Simulation summary

1. cubic Al$_{12}$Ni [No. 204], neutral nickel vacancy, 52-atom supercell, Ni-rich conditions: HSE06 (remark: doubtful: it includes the strain energy of another functional's geometry) ΔE$_f$ 2.05 eV
2. Cd6SSe4Te [Cm], neutral S-on-Se antisite (site 1 of 4), 36-atom cell, from the pure elements: PBEsol ΔE$_f$ -0.13 eV
3. trigonal F$_6$SrZn$_2$ [No. 162], neutral fluorine vacancy, supercell size: 27 atoms, reference: pure elements: mBEEF (remark: doubtful: it includes the strain energy of another functional's geometry) ΔE$_f$ 5.78 eV
4. orthorhombic Mo$_3$N$_4$Ti$_5$ [No. 25], neutral titanium vacancy (site 2 of 5), supercell size: 24 atoms, reference: pure elements: r2SCAN ΔE$_f$ 3.44 eV
5. cubic Ni$_3$Ta [No. 223], neutral tantalum vacancy, 32-atom supercell, Ni-rich conditions: HSE06 (remark: doubtful: it includes the strain energy of another functional's geometry) ΔE$_f$ 4.69 eV
6. La2AgSi3 [P-6m2], neutral O interstitial, 24-atom cell, from the pure elements: LDA ΔE$_f$ -4.15 eV
7. tetragonal AuNb$_7$ [No. 123], neutral gold vacancy, 32-atom supercell, Au-rich conditions: r2SCAN ΔE$_f$ 3.07 eV
8. cubic In$_2$Ir [No. 225], neutral antisite iridium on the indium sublattice, 24-atom supercell, Ir-rich conditions: optB88-vdW (remark: doubtful: it includes the strain energy of another functional's geometry) ΔE$_f$ 1.17 eV